Simulation summary

crystal; symmetry; method; volume [Å³/atom]
MoSiC2; P3m1; PET-MAD-S 1.6 (machine-learned potential); 11.6
Co3Nb3Ge2Si; P-62m; PBEsol; 13.6